With r²SCAN, we obtain for TiCoNiCu intermetallic [F-43m, #216] a density of states within about 0.4 eV of the Fermi energy of 0.546 states/eV per atom.

With HSE06, we obtain for the (100) facet of iron sulfide Fe3S [I-4, #82] (t_film = 8.9 Å) a density of states within about 0.2 eV of the Fermi energy of 0.203 states/eV per atom, a spin polarisation near the Fermi level of -68.96 % and a largest atomic spin magnetic moment of 3.073 μB.

Calculations on HfFe2Ni3 intermetallic [Imm2, #44] with HSE06 yield a calculated E_g of 0.00 eV.

Calculations on TaWMo2Ru2Pt2 [Cmmm] with OFR2 (remark: doubtful: it includes the strain energy of another functional's geometry) yield an enthalpy of mixing ΔH_mix from the Pmmm end members WMoRuPt and TaMoRuPt of -2.648 meV atom⁻¹.